Hf3SiO8 (Cmmm, #65), ordered variant in Pmmn
functional: GGA-PBE
formation energy per atom: -3.26 eV atom⁻¹

GeBiSbS4 (I-4m2)
functional: GGA-PBEsol
formation energy per atom: -0.22 eV atom⁻¹

KTlBr2 (P-3m1, #164)
functional: r²SCAN
formation energy per atom: -1.55 eV atom⁻¹

V6CoCu (P-6m2, #187)
functional: MACE-MPA-0 (machine-learned potential)
formation energy per atom: 0.11 eV atom⁻¹